Computed values

1. Ta₂AuAl (I4/mmm): rSCAN formation energy -0.3 eV per atom
2. γ''-NbNi3 (I4/mmm), +1.5% biaxial strain in the (001) plane: AM05 density of states within about 0.2 eV of the Fermi level 0.443 states/eV per atom, mean Fermi velocity 3.890 10⁵ m/s
3. Al4As3Sb (R3m), +2% uniaxial strain along [0001]: PBEsol electron effective mass 0.32 electron masses
4. Pb₃Sb₂O₈ (C2/m): LDA (remark: doubtful: it includes the strain energy of another functional's geometry) formation energy -1.4 eV per atom
5. Ruddlesden-Popper Sr₂HfO₄ (I4/mmm): PBEsol volume 15 Å³ per atom
6. Cd₂N (Pbcn): HSE03 density of states within about 0.4 eV of the Fermi level 0.298 states/eV per atom
7. SiSn (P3̄m1): r2SCAN lowest optical phonon at the zone centre (negative if imaginary) 45.90 cm⁻¹
8. Cu3CS4 (I-42m), +1% uniaxial strain along [001]: r2SCAN+D3(BJ)-ATM volume 15 Å³ per atom